- β-Si3N4(0001) with 6.0 NH2 and 6.0 NH per nm², surface N atom (bonded to 2 H and Si, and to Mg of the adsorbate; donating an H bond to N; 0.1 Å above the adsorbate-free surface's top heavy atom) beside intact adsorbed MgCp2, coverage 0.67 per nm²: PBEsol ΔSCF on r2SCAN+rVV10 geometries (remark: its lab check passed, but had no case like this; partly dissociated, with a bond stretched by over 18%) N 1s binding energy (referenced to the vacuum level of the adsorbate-free surface, calibrated to one measured line) 402.43 eV, binding energy offset of the nitrogen 1s photoemission peak from the substrate's own peak 1.88 eV
- amorphous SiO<sub>2</sub> with 4.1 OH groups/nm², N atom (in C2H7NSi; bonded to 2 C and Si) of the adsorbed product of the step O-H* + O-SiH(NMe2)2* → (O)2SiH(NMe2)* + HNMe2 (earlier: SiH(NMe2)3 binds at O-H and loses NMe2 as HNMe2), adsorbate coverage of 0.69 per nm²: HSE06 ΔSCF on r2SCAN+rVV10 geometries (remark: its lab check passed, but had no case like this; one small patch, and a learned potential made the glass; the surface is metastable, as it has a lower form; the product may have lower forms) N 1s binding energy (referenced to the vacuum level of the adsorbate-free surface, calibrated to one measured line) 404.40 eV
- pristine monoclinic HfO<sub>2</sub>(-111), N atom (in C9H17HfN2; bonded to 2 C and Hf, and to Hf of the surface; one of 2 alike) of the adsorbed product of the step HfCp(NMe2)3 → Hf(C5H5)(NMe2)2* + NMe2*, adsorbate coverage of 0.76 per nm²: HSE06 ΔSCF on r2SCAN+rVV10 geometries (remark: its lab check passed, but had no case like this; the product may have lower forms) N 1s binding energy (referenced to the vacuum level of the adsorbate-free surface, calibrated to one measured line) 403.39 eV
- bare GaN(10-10) surface, surface N atom (bonded to 4 Ga; 0.9 Å below the surface's top heavy atom; one of 6 alike): HSE06 ΔSCF on r2SCAN+rVV10 geometries (remark: its lab check passed, but had no case like this) N 1s CEBE (vs. vacuum, calibrated to one measured line) 402.25 eV, binding energy offset of the nitrogen 1s photoemission peak from the substrate's own peak 0.46 eV
- bare AlN(10-10) surface, surface N atom (bonded to 4 Al; 0.1 Å below the adsorbate-free surface's top heavy atom) beside reacted SF6 (split into F3S (on N) and 3 × F (on Al)), adsorbate coverage of 1.08 per nm²: HSE06 ΔSCF on r2SCAN+rVV10 geometries (remark: its lab check passed, but had no case like this; other products may be lower) N 1s binding energy (referenced to the vacuum level of the adsorbate-free surface, calibrated to one measured line) 400.92 eV, binding energy offset of the nitrogen 1s photoemission peak from the substrate's own peak -0.20 eV
- hydroxylated (001) face of anatase-phase TiO<sub>2</sub> bearing 4.7 terminal OH groups per square nanometer, N atom (in C4H13N2OTi; bonded to 2 C and Ti; one of 2 alike) of the adsorbed product of the step O-Ti(NMe2)3* + H2O → O-Ti(NMe2)2(OH)* + HNMe2 (earlier: Ti(NMe2)4 binds at O-H and loses NMe2 as HNMe2), adsorbate coverage of 0.78 per nm²: PBEsol ΔSCF on r2SCAN+rVV10 geometries (remark: its lab check passed, but had no case like this; the real surface's full reconstruction is left out; the product may have lower forms) N 1s binding energy (referenced to the vacuum level of the adsorbate-free surface, calibrated to one measured line) 403.06 eV
- bare CoSi2(111), ending in a Si-Co-Si trilayer, N atom (bonded to 2 C and Si) of intact adsorbed SiH(NMe2)3, coverage 0.91 per nm²: RPBE ΔSCF on r2SCAN+rVV10 geometries (remark: its lab check passed, but had no case like this; at best metastable, as a reacted form is lower; the hole is probably overscreened in this small cell; a charge-transfer final state, so the main line may lie higher) binding energy E<sub>b</sub> of the nitrogen 1s level with respect to the Fermi energy after calibration to one experimental line 400.09 eV
- TiN(111)/Hf<sub>0.5</sub>Zr<sub>0.5</sub>O<sub>2</sub> (orthorhombic)/TiN(111) + 5.6 O/nm², mean line of the regular N atoms inside the electrode in a stack: LAK ΔSCF on r2SCAN geometries (remark: one small model of the interface; the oxide has a head-to-head domain wall) binding energy of the nitrogen 1s core level from the Fermi energy, calibrated using one experimental line 396.90 eV
- bare RuAl(110) surface, N atom (bonded to N, and to Ru of the surface) of intact adsorbed N2O, adsorbate coverage of 1.00 per nm²: r2SCAN ΔSCF on r2SCAN+rVV10 geometries (remark: its lab check passed, but had no case like this; at best metastable, as a reacted form is lower) binding energy E<sub>b</sub> of the nitrogen 1s level with respect to the Fermi energy after calibration to one experimental line 397.64 eV
- amorphous Al<sub>2</sub>O<sub>3</sub> film with TaN(001) top and bottom electrodes and 4.8 × 10¹⁴ cm⁻² of extra oxygen, N atom (bonded to 5 Ta at 2.07 to 2.34 Å; 2.3 Å from the defect's centre; 4.0 Å into the electrode from the electrode's outer plane) at interstitial O (3.3 Å into the electrode from the electrode's outer plane) in a stack: r2SCAN ΔSCF (remark: atoms' shifts narrowly missed their lab check; one small model of the interface; the stack has a lower, rebuilt form; includes a wider rearrangement of the stack) binding energy of the nitrogen 1s core level from the Fermi energy, calibrated using one experimental line 397.07 eV, N 1s core-level shift (CLS) referenced to the mean binding energy within the electrode in the absence of the defect -1.08 eV
- amorphous Al2O3 with 7.2 OH per nm², N atom (in C6H19AlN3; bonded to 2 C and Al, and to Al of the surface) of reacted Al(NMe2)3 (turned into C6H19AlN3 (with H from the slab, on Al and O)), coverage 0.90 per nm²: r2SCAN ΔSCF on r2SCAN+rVV10 geometries (remark: its lab check passed, but had no case like this; one small patch, and a learned potential made the glass; the surface is metastable, as it has a lower form; other products may be lower) N 1s binding energy (referenced to the vacuum level of the adsorbate-free surface, calibrated to one measured line) 404.14 eV
- gaseous 1,4-di-tert-butyl-1,4-diazabutadiene (tBu-dad), N atom (bonded to 2 C; one of 2 alike), isolated molecule: HSE06 ΔSCF on r2SCAN+rVV10 geometries N 1s CEBE (vs. vacuum, calibrated to one measured line) 403.95 eV, ΔE<sub>B</sub>(N 1s) relative to N bound to 3 H in NH<sub>3</sub>(g) -1.57 eV
- Ru(0001) with one fcc-bound H atom per top-layer Ru atom, N atom (bonded to 2 C) of intact adsorbed 1,2,4-triazole, adsorbate coverage of 0.99 per nm²: PBEsol ΔSCF on r2SCAN+rVV10 geometries (remark: its lab check passed, but had no case like this; a charge-transfer final state, so the main line may lie higher) binding energy E<sub>b</sub> of the nitrogen 1s level with respect to the Fermi energy after calibration to one experimental line 399.10 eV
- bare Si(100), with buckled dimers (p(2×2)), N atom (in C4H13N2Si; bonded to 2 C and Si, and to Si of the surface) of reacted SiH(NMe2)3 (split into C4H13N2Si (on Si) and C2H6N (on Si)), coverage 0.85 per nm²: HSE06 ΔSCF on r2SCAN+rVV10 geometries (remark: its lab check passed, but had no case like this; other products may be lower) N 1s binding energy (referenced to the vacuum level of the adsorbate-free surface, calibrated to one measured line) 405.29 eV
- gaseous 1,3-diisopropyltriazene (Htriaz), N atom (bonded to 2 N), free molecule: RPBE ΔSCF on r2SCAN+rVV10 geometries N 1s CEBE (vs. vacuum, calibrated to one measured line) 406.16 eV, ΔE<sub>B</sub>(N 1s) relative to N bound to 3 H in NH<sub>3</sub>(g) 0.64 eV
- bare (111)-oriented iridium surface, N atom (in C6H18N3Sn; bonded to 2 C and Sn) of reacted Sn(NMe2)4 (split into C6H18N3Sn (on Ir) and C2H6N (on Ir)), adsorbate coverage of 0.98 per nm²: PBEsol ΔSCF on r2SCAN+rVV10 geometries (remark: its lab check passed, but had no case like this; other products may be lower; the hole is probably overscreened in this small cell; a charge-transfer final state, so the main line may lie higher) binding energy E<sub>b</sub> of the nitrogen 1s level with respect to the Fermi energy after calibration to one experimental line 398.18 eV
- pristine C54 TiSi<sub>2</sub>(001), N atom (bonded to 2 H, and to Si and Ti of the surface) of intact adsorbed NH2, adsorbate coverage of 0.64 per nm²: r2SCAN ΔSCF on r2SCAN+rVV10 geometries (remark: its lab check passed, but had no case like this; the thin slab distorts; the surface is metastable, as it has a lower form) binding energy E<sub>b</sub> of the nitrogen 1s level with respect to the Fermi energy after calibration to one experimental line 398.90 eV
- Mo(110)-(2×1) with 0.5 ML of O in threefold hollow sites, N atom (in C9H17N2Zr; bonded to 2 C and Zr) of reacted ZrCp(NMe2)3 (split into C9H17N2Zr (on Mo and O) and C2H6N (on Mo)), adsorbate coverage of 0.89 per nm²: r2SCAN ΔSCF on r2SCAN+rVV10 geometries (remark: its lab check passed, but had no case like this; other products may be lower) binding energy E<sub>b</sub> of the nitrogen 1s level with respect to the Fermi energy after calibration to one experimental line 397.92 eV
- gaseous tris(dimethylamido)(isopropyl)tin (Sn(iPr)(NMe2)3), N atom (bonded to 2 C and Sn; one of 3 alike), isolated molecule: r2SCAN ΔSCF on r2SCAN+rVV10 geometries N 1s CEBE (vs. vacuum, calibrated to one measured line) 403.15 eV, ΔE<sub>B</sub>(N 1s) relative to N bound to 3 H in NH<sub>3</sub>(g) -2.37 eV, initial-state term of ΔE<sub>B</sub>(N 1s) relative to N attached to 3 H in NH<sub>3</sub> gas -0.07 eV, final-state term of ΔBE(N 1s) vs. gas-phase NH<sub>3</sub> (reference N bonded to 3 H) -2.30 eV
- TaN(100) (cubic, clean, distorted), N atom (bonded to 2 C and Si, and to Ta of the surface; one of 2 alike) of intact adsorbed SiMe2(NMe2)2, adsorbate coverage of 0.65 per nm²: RPBE ΔSCF on r2SCAN+rVV10 geometries (remark: its lab check passed, but had no case like this; the thin slab distorts; the surface is metastable, as it has a lower form; partly dissociated, with a bond stretched by over 18%; the slab is probably too thin, so it may be 0.4 eV off; the hole is probably overscreened in this small cell) binding energy E<sub>b</sub> of the nitrogen 1s level with respect to the Fermi energy after calibration to one experimental line 399.34 eV, binding energy offset of the nitrogen 1s photoemission peak from the substrate's own peak 0.89 eV
- bare (110)-oriented tungsten surface, N atom (in C8H23HfN4; bonded to 2 C and Hf) of reacted Hf(NMe2)4 (split into C8H23HfN4 (on W) and H (on W)), adsorbate coverage of 0.88 per nm²: PBEsol ΔSCF on r2SCAN+rVV10 geometries (remark: its lab check passed, but had no case like this; other products may be lower; the hole is probably overscreened in this small cell; a charge-transfer final state, so the main line may lie higher) binding energy E<sub>b</sub> of the nitrogen 1s level with respect to the Fermi energy after calibration to one experimental line 398.31 eV
- gaseous methylhydrazine (MeNHNH2), N atom (bonded to 2 H and N), free molecule: PBEsol ΔSCF on r2SCAN+rVV10 geometries N 1s CEBE (vs. vacuum, calibrated to one measured line) 405.72 eV, ΔE<sub>B</sub>(N 1s) relative to N bound to 3 H in NH<sub>3</sub>(g) 0.20 eV
- bare TiN(100), surface N atom (bonded to 5 Ti, and to Hf of the adsorbate; 0.1 Å above the adsorbate-free surface's top heavy atom) beside intact adsorbed HfCl4, coverage 0.86 per nm²: PBEsol ΔSCF on r2SCAN+rVV10 geometries (remark: its lab check passed, but had no case like this) binding energy E<sub>b</sub> of the nitrogen 1s level with respect to the Fermi energy after calibration to one experimental line 397.89 eV, binding energy offset of the nitrogen 1s photoemission peak from the substrate's own peak 0.46 eV
- clean amorphous InGaZnO<sub>4</sub> surface, N atom (in C6H18N3Si; bonded to 2 C and Si; one of 2 alike) of reacted SiH(NMe2)3 (split into C6H18N3Si (on O and Zn) and H (on Ga)), adsorbate coverage of 0.86 per nm²: PBEsol ΔSCF on r2SCAN+rVV10 geometries (remark: its lab check passed, but had no case like this; one small patch, and a learned potential made the glass; other products may be lower) N 1s binding energy (referenced to the vacuum level of the adsorbate-free surface, calibrated to one measured line) 404.44 eV
- gaseous benzotriazole, N atom (bonded to H, C and N), free molecule: PBEsol ΔSCF on r2SCAN+rVV10 geometries N 1s CEBE (vs. vacuum, calibrated to one measured line) 406.98 eV, ΔE<sub>B</sub>(N 1s) relative to N bound to 3 H in NH<sub>3</sub>(g) 1.46 eV
- SiO<sub>2</sub>/GaN structure with polar interfaces, mean line of the regular N atoms inside the GaN in a stack: r2SCAN ΔSCF on HSE06 geometries (remark: one small model of the interface) N 1s core-level energy below the GaN valence band maximum, with one-point calibration to experiment 395.77 eV